Computed values

Task: estimate the optB88-vdW//r²SCAN+rVV10 result for the reaction Hf(NEtMe)4 → C12H31HfN4* + H* (by C-H scission; Hf(NEtMe)4 = tetrakis(ethylmethylamido)hafnium) at a full inhibitor layer of ethanol (bound by EtOH → C2H5O* + ½ H2; 6.7 per nm²), less one molecule per cell, on pristine W(110) (1.48 nm² periodic slab model) (remark: not checked against measurements; the reference layer relaxed to a lower form).
Answer: TS energy relative to separated reactants 0.97 eV, reaction barrier from the adsorbed state 2.04 eV, ΔETS, inhibited minus uninhibited surface, each at its best site 3.70 eV and reaction energy from the separated reactants to the adsorbed products 0.05 eV

Q: What does HSE06-D3(BJ)//r²SCAN+rVV10 give for the reaction O-H* + GeH4 → O-GeH3* + H2 on amorphous Al2O3 with 7.2 OH per nm² (1.11 nm² cell) (remark: r2SCAN+rVV10 missed its lab check on barriers; a higher saddle may lie on the way; a lower path may exist; one patch of a glass that a learned potential made; other bonds change too; the slab has a lower form)?
A: The TS energy relative to separated reactants is 1.21 eV.

Task: estimate the rev-vdW-DF2//r²SCAN+rVV10 result for the reaction O-H* + Hf(NO3)4 → O-Hf(NO3)3* + HNO3 at a full inhibitor layer of (dimethylamino)trimethylsilane (bound by SiMe3(NMe2) + H* → SiC3H9* + C2H7N; 2.8 per nm²) on OH-terminated amorphous SiO2 (4.1 OH nm⁻²) (1.45 nm² periodic slab model) (remark: not checked against measurements; one patch of a glass that a learned potential made; the slab has a lower form).
Answer: TS energy relative to separated reactants 1.78 eV, reaction barrier from the adsorbed state 2.34 eV, ΔETS, inhibited minus uninhibited surface, each at its best site 2.02 eV, reaction energy from the separated reactants to the adsorbed products 1.63 eV and energy of the separated products relative to the separated reactants 1.60 eV

Q: What does optB88-vdW//r²SCAN+rVV10 give for the reaction [C6H4N3]* + Hf(NMe2)4 → NMe2* + [C6H4N3]Hf(NMe2)3 (Hf(NMe2)4 = tetrakis(dimethylamido)hafnium) at a full inhibitor layer of benzotriazole (bound by benzotriazole + NH2* → C6H4N3* + NH3; 3.4 per nm²), less one molecule per cell, on amorphous Si3N4, surface groups: 4.3 NH2/nm² + 4.3 NH/nm² (1.16 nm² periodic slab model) (remark: not checked against measurements; from a constrained structure, not a true saddle; its edge-sharing tetrahedra may be unusually reactive; one patch of a glass that a learned potential made; the slab has a lower form; the top may be a constrained point on the way into the layer)?
A: The TS energy relative to separated reactants is 0.45 eV.

Task: estimate the ωB97M-V//r²SCAN+rVV10 result for the reaction O-H* + ZrCl4 → O-ZrCl3* + HCl (first ligand exchange) on hydroxylated monoclinic-phase HfO2 (-111), OH site density 2.3 per nm² terminal plus 2.3 per nm² bridging (1.31 nm² simulation cell) (remark: r2SCAN+rVV10 missed its lab check on barriers; a lower path may exist).
Answer: transition state energy with respect to the isolated reactants -1.94 eV and reverse barrier relative to an intermediate state 1.17 eV

Q: What does rev-vdW-DF2//r²SCAN+rVV10 give for the reaction Ru(chd)(CO)3 → Ru(chd)(CO)2* + CO* (Ru(chd)(CO)3 = tricarbonyl(1,3-cyclohexadiene)ruthenium) at a full inhibitor layer of acetic acid (bound by AcOH → C2H3O2* + ½ H2; 7.6 per nm²), less one molecule per cell, on pristine Ru(0001) (1.57 nm² periodic slab model) (remark: not checked against measurements; from a constrained structure, not a true saddle; the inhibitors move aside, over an unknown barrier)?
A: The TS energy relative to separated reactants is 2.89 eV, the reaction barrier from the adsorbed state is 3.25 eV and the ΔETS, inhibited minus uninhibited surface, each at its best site is 6.33 eV.